Simulation summary

Calculations on Ba4SbSe2 (No. 141) with r2SCAN+rVV10 yield an orbital-resolved DOS at EF for Ba 5d (eV⁻¹ per Ba atom) of 0.53, an orbital-resolved DOS at EF for Sb 5s (eV⁻¹ per Sb atom) of 0.003, an orbital-resolved DOS at EF for Sb 5p (eV⁻¹ per Sb atom) of 0.025 and an orbital-resolved DOS at EF for Se 4p (eV⁻¹ per Se atom) of 0.022.
Calculations on Ti4NbIr3 (No. 47) with DFT-r2SCAN yield a modulus of rigidity (G) of 80.7 GPa, a Young's modulus of 215 GPa, a lateral contraction ratio ν of 0.33, a D_calc of 11.7 g/cm^3, a modulus of hydrostatic compression of 210 GPa and a universal elastic anisotropy (AU) of 0.54.